Computed values

crystal  symmetry  case  functional  remark  result
trigonal ordered HgSe0.5Te0.5(11-20)  P3m1, No. 156  film thickness 4.6 Å  WC  doubtful: it includes the strain energy of another functional's geometry  surface energy 0.10 J/m²
Janus PtSSe  -  2D form, 4-layer-thick film  PBE+D3(BJ)  -  work function 5.58 eV